First-principles data

Task: estimate the DFT-PBEsol result for a neutral platinum monovacancy (site 1 of 4) in tetragonal Pt9Hf2Sb in #123 (supercell size: 24 atoms).
Answer: electronic DOS in a window of about ±0.4 eV centered on the Fermi energy 0.391 states/eV per atom

Q: What does SOGGA11 give for a neutral Pd-on-Te antisite in Pd2AuTe6 in P-31m (27-atom cell) (remark: doubtful: the cells may differ in a second way, such as a distortion that only some of them made, so their differences needn't come from the stated change)?
A: The electronic DOS in a window of about ±0.4 eV centered on the Fermi energy is 0.481 states/eV per atom.

Q: What does DFT-PBEsol give for a neutral silver monovacancy in tetragonal Ag2CaGe2 in #139 (supercell size: 25 atoms)?
A: The electronic DOS in a window of about ±0.4 eV centered on the Fermi energy is 0.374 states/eV per atom.

Q: What does HISS give for monoclinic Pd5V2 in #15?
A: The electronic DOS in a window of about ±0.4 eV centered on the Fermi energy is 0.274 states/eV per atom, the degree of spin polarisation around EF is 14.95 % and the highest spin magnetic moment among all atomic sites is 2.448 μ_B.

Task: estimate the DFT-PBEsol result for a neutral Sb-on-Sc antisite (11-fold site) in Sc6IrSb2 in P31m (27-atom cell).
Answer: electronic DOS in a window of about ±0.4 eV centered on the Fermi energy 0.956 states/eV per atom

Q: What does r2SCAN+rVV10 give for tetragonal Ru3Nb2Ca in #123?
A: The electronic DOS in a window of about ±0.4 eV centered on the Fermi energy is 0.568 states/eV per atom.

Task: estimate the r2SCAN+SOC result for substitutional silicon on the carbon site (site 1 of 2) in monoclinic NbHf4C2N3 in #8 (1/6 substitution).
Answer: electronic DOS in a window of about ±0.4 eV centered on the Fermi energy 0.275 states/eV per atom

Task: estimate the rVV10 result for monoclinic Mo4Ta4S2Se13I in #8.
Answer: electronic DOS in a window of about ±0.4 eV centered on the Fermi energy 0.473 states/eV per atom

Task: estimate the optB88-vdW result for tetragonal Ir4LaGe6 in #121.
Answer: electronic DOS in a window of about ±0.4 eV centered on the Fermi energy 0.333 states/eV per atom

Task: estimate the BEEF-vdW result for substitutional magnesium on the nickel site in B20 nickel monosilicide in #198 (1/16 substitution).
Answer: electronic DOS in a window of about ±0.4 eV centered on the Fermi energy 0.395 states/eV per atom

Q: What does HSEsol give for Cr substituting for Ir in NbIr3 in Pm-3m (1 in 24)?
A: The electronic DOS in a window of about ±0.4 eV centered on the Fermi energy is 0.250 states/eV per atom, the degree of spin polarisation around EF is -2.47 %, the total spin moment per cell is 2.996 μ_B and the highest spin magnetic moment among all atomic sites is 3.095 μ_B.

Q: What does HSEsol give for La2AgZn3Ga4 in P-4m2?
A: The electronic DOS in a window of about ±0.4 eV centered on the Fermi energy is 0.291 states/eV per atom.

Task: estimate the DFT (r2SCAN) result for substitutional lithium on the gallium site in D019 GaFe3 in #194 (1/6 substitution).
Answer: electronic DOS in a window of about ±0.4 eV centered on the Fermi energy 0.626 states/eV per atom, degree of spin polarisation around EF -47.34 %, total spin moment per cell 45.31 μ_B and highest spin magnetic moment among all atomic sites 2.699 μ_B

Q: What does DFT-PBEsol give for a neutral Hf-on-Cu antisite (site 4 of 4) in HfCu8In3 in P3m1 (36-atom cell)?
A: The electronic DOS in a window of about ±0.4 eV centered on the Fermi energy is 0.399 states/eV per atom.

Q: What does DFT (r2SCAN) give for tetragonal In3WTi4 in #123?
A: The electronic DOS in a window of about ±0.4 eV centered on the Fermi energy is 0.702 states/eV per atom.

Q: What does DFT (r2SCAN) give for a neutral Zn vacancy (site 2 of 3) in La2CuZn4Al3 in P-4m2 (30-atom cell)?
A: The electronic DOS in a window of about ±0.4 eV centered on the Fermi energy is 0.508 states/eV per atom.

Q: What does N12 give for orthorhombic NiTaGe in #62?
A: The electronic DOS in a window of about ±0.4 eV centered on the Fermi energy is 0.560 states/eV per atom.

Q: What does DFT (LDA) give for monoclinic PbAg6Mg5 in #12?
A: The electronic DOS in a window of about ±0.4 eV centered on the Fermi energy is 0.273 states/eV per atom.

Q: What does hybrid DFT (HSE06) give for a neutral Pd vacancy (next to 4 Ga, 2 Mg and 6 Pd) in MgPd5Ga2 in I4/mmm (32-atom cell)?
A: The electronic DOS in a window of about ±0.4 eV centered on the Fermi energy is 0.203 states/eV per atom.

Q: What does r2SCAN+SOC give for a neutral Zr vacancy (site 1 of 3) in Zr3Ta2Ti3Si8 in Pm (32-atom cell)?
A: The electronic DOS in a window of about ±0.4 eV centered on the Fermi energy is 0.410 states/eV per atom.

Q: What does GAM give for substitutional aluminum on the gallium site in hexagonal GaV2C in #194 (1/8 substitution)?
A: The electronic DOS in a window of about ±0.4 eV centered on the Fermi energy is 0.556 states/eV per atom.

Task: estimate the mBEEF result for tetragonal AlNiCoRh in #119.
Answer: electronic DOS in a window of about ±0.4 eV centered on the Fermi energy 0.695 states/eV per atom, degree of spin polarisation around EF -48.14 % and highest spin magnetic moment among all atomic sites 1.831 μ_B

Q: What does DFT-PBEsol give for a neutral silver monovacancy (next to 9 Ag and 3 Cu) in rhombohedral Al3Cu2Ag2 in #160 (supercell size: 28 atoms)?
A: The electronic DOS in a window of about ±0.4 eV centered on the Fermi energy is 0.297 states/eV per atom.

Q: What does DFT-PBEsol give for a neutral molybdenum-on-tantalum antisite (next to 10 Mo and 4 Ta) in tetragonal Mo5Ta3 in #107 (supercell size: 32 atoms)?
A: The electronic DOS in a window of about ±0.4 eV centered on the Fermi energy is 0.508 states/eV per atom.